According to r2SCAN+rVV10, P-6m2 MoC(10-11) on P4/nmm SnO(001) has a shortest distance across of 2.73 Å and an interface dipole of 0.0730 eV.
At the r2SCAN+rVV10 with HSE06 band edges level, P21/c ZrO2(110) contacted by Fm-3m Au(100) (remark: this method failed a lab check: a barrier's change between two metals on one substrate) shows an electron barrier of 2.46 eV and a hole barrier of 2.74 eV. Experimentally, Au on ZrO2 has a Schottky barrier for electrons of 3.5 eV (ALD film on (100) Si, internal photoemission).